DFT results

1. marcasite-type iron diphosphide (No. 58): r²SCAN calculated electronic band gap 0.7 eV [expt.: band gap 0.37 eV]
2. LiCa2Os3 (R-3m): r²SCAN calculated electronic band gap 0.0 eV
3. RbAuTe (Pmma): HSE06 with spin-orbit coupling calculated electronic band gap 1.4 eV
4. Lu3O4Cl (No. 63): HSE calculated electronic band gap 5.2 eV
5. KCd2InCl6 (No. 225): r2SCAN+rVV10 calculated electronic band gap 2.6 eV
6. rubidium germanium iodide (No. 62): HSE calculated electronic band gap 2.7 eV
7. MnZrF6 (Imma): r2SCAN+U calculated electronic band gap 3.0 eV
8. TlAl2F7 (No. 51): HSE calculated electronic band gap 5.3 eV